First-principles data

layer of oxygen (7.1 atoms/nm²) sandwiched between two (110) surfaces of C11b-type MoSi2, stack given from the bottom upwards, close-packed rows aligned by r2SCAN (remark: an idealized interface; a lower structure may exist) → σ_Bader(O) -12.0 e/nm²
O-decorated interface (15.6 O/nm²) between two B20 CoSi(001) crystals, stack given from the bottom upwards, close-packed rows aligned by r2SCAN (remark: an idealized interface; a lower structure may exist) → σ_Bader(O) -26.1 e/nm²
the CsCl-type RhAl(110) / 14.3 O atoms per nm² / CsCl-type RhAl(110) junction, listed from the bottom up, close-packed rows parallel by r2SCAN (remark: an idealized interface) → σ_Bader(O) -23.7 e/nm²
the fcc Rh(001) / 3.5 O atoms per nm² / fcc Rh(001) junction, listed from the bottom up, close-packed rows parallel by r2SCAN (remark: an idealized interface) → σ_Bader(O) -2.7 e/nm²